First-principles data

Calculations on rhombohedral Sc2MgRh4Ga (R-3m, rhombohedral) with DFT (r2SCAN) yield a states at the Fermi level per eV per atom of its element (Sc 3d) of 0.32, a states at the Fermi level per eV per atom of its element (Rh 4d) of 0.27, a states at the Fermi level per eV per atom of its element (Ga 4s) of 0.057 and a states at the Fermi level per eV per atom of its element (Ga 4p) of 0.36. With DFT (r2SCAN), we obtain for rhombohedral BaCa2Mg2Sn2 (R-3m, rhombohedral) a states at the Fermi level per eV per atom of its element (Ba 5d) of 0.53, a states at the Fermi level per eV per atom of its element (Ca 3d) of 0.15, a states at the Fermi level per eV per atom of its element (Sn 5s) of 0.012 and a states at the Fermi level per eV per atom of its element (Sn 5p) of 0.11. With DFT (r2SCAN), we obtain for tetragonal Ca2AgAu3Sn4 (P-4m2, tetragonal) a states at the Fermi level per eV per atom of its element (Ca 3d) of 0.27, a states at the Fermi level per eV per atom of its element (Ag 4d) of 0.081, a states at the Fermi level per eV per atom of its element (Au 5d) of 0.095, a states at the Fermi level per eV per atom of its element (Sn 5s) of 0.060 and a states at the Fermi level per eV per atom of its element (Sn 5p) of 0.49. With DFT (r2SCAN), we obtain for orthorhombic Pd5Bi (Cmme, orthorhombic) a states at the Fermi level per eV per atom of its element (Pd 4d) of 0.48, a states at the Fermi level per eV per atom of its element (Bi 6s) of 0.17 and a states at the Fermi level per eV per atom of its element (Bi 6p) of 0.39. Calculations on tetragonal BaPd2AuP (P4/nmm, tetragonal) with DFT (r2SCAN) yield a states at the Fermi level per eV per atom of its element (Ba 5d) of 0.36, a states at the Fermi level per eV per atom of its element (Pd 4d) of 0.66, a states at the Fermi level per eV per atom of its element (Au 5d) of 0.088 and a states at the Fermi level per eV per atom of its element (P 3p) of 0.57. Calculations on Sc2ZrGa (P4/mmm) with DFT (r2SCAN) yield a states at the Fermi level per eV per atom of its element (Sc 3d) of 0.84, a states at the Fermi level per eV per atom of its element (Zr 4d) of 0.94, a states at the Fermi level per eV per atom of its element (Ga 4s) of 0.011 and a states at the Fermi level per eV per atom of its element (Ga 4p) of 0.20. With DFT (r2SCAN), we obtain for hexagonal Sr3Ca2Al5Sn (P-6m2, hexagonal) a states at the Fermi level per eV per atom of its element (Sr 4d) of 0.39, a states at the Fermi level per eV per atom of its element (Ca 3d) of 0.19, a states at the Fermi level per eV per atom of its element (Al 3p) of 0.34, a states at the Fermi level per eV per atom of its element (Sn 5s) of 0.010 and a states at the Fermi level per eV per atom of its element (Sn 5p) of 0.45. With DFT (r2SCAN), we obtain for cubic CuAgSn (F-43m, cubic) a states at the Fermi level per eV per atom of its element (Cu 3d) of 0.095, a states at the Fermi level per eV per atom of its element (Ag 4d) of 0.073, a states at the Fermi level per eV per atom of its element (Sn 5s) of 0.062 and a states at the Fermi level per eV per atom of its element (Sn 5p) of 0.61. With DFT (r2SCAN), we obtain for tetragonal Rh2GaSi (P4/mmm, tetragonal) a states at the Fermi level per eV per atom of its element (Rh 4d) of 0.36, a states at the Fermi level per eV per atom of its element (Ga 4s) of 0.065, a states at the Fermi level per eV per atom of its element (Ga 4p) of 0.14 and a states at the Fermi level per eV per atom of its element (Si 3p) of 0.17. With DFT (r2SCAN), we obtain for Hf2IrGe2 (C2/m) a states at the Fermi level per eV per atom of its element (Hf 5d) of 0.66, a states at the Fermi level per eV per atom of its element (Ir 5d) of 0.42, a states at the Fermi level per eV per atom of its element (Ge 4s) of 0.014 and a states at the Fermi level per eV per atom of its element (Ge 4p) of 0.15. Calculations on orthorhombic MoRuP (Pnma, orthorhombic) with DFT (r2SCAN) yield a states at the Fermi level per eV per atom of its element (Mo 4d) of 0.76, a states at the Fermi level per eV per atom of its element (Ru 4d) of 0.34 and a states at the Fermi level per eV per atom of its element (P 3p) of 0.053. Calculations on orthorhombic Ba2GeTeSe5 (Cmc21, orthorhombic) with r2SCAN+rVV10 yield a states at the Fermi level per eV per atom of its element (Ba 5d) of 0.030, a states at the Fermi level per eV per atom of its element (Ge 4s) of 0.097, a states at the Fermi level per eV per atom of its element (Ge 4p) of 0.099, a states at the Fermi level per eV per atom of its element (Te 5s) of 0.007, a states at the Fermi level per eV per atom of its element (Te 5p) of 0.27 and a states at the Fermi level per eV per atom of its element (Se 4p) of 0.087. Calculations on monoclinic AuSnGeTe3 (P21/m, monoclinic) with r2SCAN+rVV10 yield a states at the Fermi level per eV per atom of its element (Te 5p) of 0.43. With DFT (r2SCAN), we obtain for tetragonal Y2MgRh5B2 (P4/mbm, tetragonal) a states at the Fermi level per eV per atom of its element (Y 4d) of 0.33, a states at the Fermi level per eV per atom of its element (Rh 4d) of 0.36 and a states at the Fermi level per eV per atom of its element (B 2p) of 0.24. With DFT (r2SCAN), we obtain for cubic Fr2RbZnF6 (Fm-3m, cubic) a states at the Fermi level per eV per atom of its element (Zn 3d) of 1.78 and a states at the Fermi level per eV per atom of its element (F 2p) of 0.87. With DFT (r2SCAN), we obtain for tetragonal Sc4Co3Ga16 (P4/mmm, tetragonal) a states at the Fermi level per eV per atom of its element (Sc 3d) of 0.25, a states at the Fermi level per eV per atom of its element (Co 3d) of 0.33, a states at the Fermi level per eV per atom of its element (Ga 4s) of 0.018 and a states at the Fermi level per eV per atom of its element (Ga 4p) of 0.10. With DFT (r2SCAN), we obtain for monoclinic Ba6PdAg3 (P21/c, monoclinic) a states at the Fermi level per eV per atom of its element (Ba 5d) of 0.71, a states at the Fermi level per eV per atom of its element (Pd 4d) of 0.051 and a states at the Fermi level per eV per atom of its element (Ag 4d) of 0.015. With DFT (r2SCAN), we obtain for orthorhombic Y3Ni4Sn4 (Immm, orthorhombic) a states at the Fermi level per eV per atom of its element (Y 4d) of 0.72, a states at the Fermi level per eV per atom of its element (Ni 3d) of 0.66, a states at the Fermi level per eV per atom of its element (Sn 5s) of 0.024 and a states at the Fermi level per eV per atom of its element (Sn 5p) of 0.47. With DFT (r2SCAN), we obtain for tetragonal Y2Ni2Au (P4/mbm, tetragonal) a states at the Fermi level per eV per atom of its element (Y 4d) of 0.86, a states at the Fermi level per eV per atom of its element (Ni 3d) of 0.47 and a states at the Fermi level per eV per atom of its element (Au 5d) of 0.091. Calculations on orthorhombic Ca2Pt8P (Amm2, orthorhombic) with DFT (r2SCAN) yield a states at the Fermi level per eV per atom of its element (Ca 3d) of 0.093, a states at the Fermi level per eV per atom of its element (Pt 5d) of 0.40 and a states at the Fermi level per eV per atom of its element (P 3p) of 0.21. With DFT (r2SCAN), we obtain for tetragonal CaIrPtGa2 (P4/nmm, tetragonal) a states at the Fermi level per eV per atom of its element (Ca 3d) of 0.22, a states at the Fermi level per eV per atom of its element (Ir 5d) of 0.41, a states at the Fermi level per eV per atom of its element (Pt 5d) of 0.16, a states at the Fermi level per eV per atom of its element (Ga 4s) of 0.067 and a states at the Fermi level per eV per atom of its element (Ga 4p) of 0.31. Calculations on orthorhombic LiSr2Ge3 (Fmmm, orthorhombic) with DFT (r2SCAN) yield a states at the Fermi level per eV per atom of its element (Sr 4d) of 0.20, a states at the Fermi level per eV per atom of its element (Ge 4s) of 0.003 and a states at the Fermi level per eV per atom of its element (Ge 4p) of 0.18. Calculations on tetragonal In8Ga3Sn4 (P-4m2, tetragonal) with DFT (r2SCAN) yield a states at the Fermi level per eV per atom of its element (In 5s) of 0.12, a states at the Fermi level per eV per atom of its element (In 5p) of 0.26, a states at the Fermi level per eV per atom of its element (Ga 4s) of 0.11, a states at the Fermi level per eV per atom of its element (Ga 4p) of 0.24, a states at the Fermi level per eV per atom of its element (Sn 5s) of 0.091 and a states at the Fermi level per eV per atom of its element (Sn 5p) of 0.40. With DFT (r2SCAN), we obtain for Zr2IrAl3 (R-3m) a states at the Fermi level per eV per atom of its element (Zr 4d) of 0.90, a states at the Fermi level per eV per atom of its element (Ir 5d) of 0.46 and a states at the Fermi level per eV per atom of its element (Al 3p) of 0.17.